DFT results

Task: estimate the ωB97M-V//ωB97X-D3(BJ) result for the gas-phase ion-pair formation e⁻ + InF(NH2)2 → In(NH2)2⁺ + F⁻ + e⁻ (remark: not checked against measurements).
Answer: thermochemical threshold energy at 0 K 8.22 eV

Q: What does r2SCAN meta-GGA give for an O atom (bonded to 2 In, 1 Ga and 1 Zn; 3.94 Å from the defect) at an O vacancy holding two H (charge +2; as one H on metal and a hydroxyl; the missing O was bonded to 2 In and 1 Zn; nearest metals In at 2.1 Å, In at 2.1 Å, Zn at 2.6 Å, Zn at 3.6 Å and Zn at 3.6 Å) in amorphous InGaZnO4 of low density (5.53 g/cm³) (remark: such values missed their lab check; a learned potential made the glass; the sign means little, as η is near 1)?
A: The quadrupole coupling C_Q of ¹⁷O is -2.57 MHz and the field-gradient asymmetry η is 0.94.

Task: estimate the r2SCAN+rVV10//PBE0-D3(BJ) result for the gas-phase reaction CF3CHO → CF3 + HCO (remark: not checked against measurements).
Answer: reaction enthalpy at 298 K 319.1 kJ/mol

Q: What does ωB97M-V//ωB97X-D3(BJ) give for the gas-phase dissociative ionization e⁻ + NiCp2 → NiCp + Cp⁺ + 2 e⁻ (remark: not checked against measurements)?
A: The thermochemical threshold energy at 0 K is 11.70 eV.

Task: estimate the r2SCAN + spin-orbit coupling result for CuLaSi (P6_3/mmc) (r2SCAN structure).
Answer: product ρλ of resistivity and mean free path (constant mean free path, along a) 31.3 ×10⁻¹⁶ Ω m², product ρλ of resistivity and mean free path (constant mean free path, along c) 76.5 ×10⁻¹⁶ Ω m² and product ρλ of resistivity and mean free path (constant mean free path, from the conductivity's mean over directions) 39.0 ×10⁻¹⁶ Ω m²

Q: What does r2SCAN meta-GGA give for the extrinsic stacking fault (ESF) on (111) in germanium (Fd-3m) (repeated every 52 Å) (remark: not checked against measurements; a shift away from the gap comes only from the repetition)?
A: The computed band gap narrowing is 0.026 eV, the valence band edge relative to the perfect crystal's is 0.036 eV and the conduction band edge relative to the perfect crystal's is 0.011 eV.

Q: What does rev-vdW-DF2 give for the band of the symmetric N-H stretch of weakly hydrogen-bonded NH2 bonded to Al (6 modes per cell) on AlN(10-10), with one NH2 on each top Al and one H on each top N (0.9 nm² cell)?
A: The mean length of the stretching bonds is 1.025 Å.

Task: estimate the ωB97M-V//ωB97X-D3(BJ) result for gas-phase elimination of atomic chlorine from HfCl3(OSiH3)⁺ yielding HfCl2(OSiH3)⁺ (remark: not checked against measurements).
Answer: dissociation energy at 0 K 1.70 eV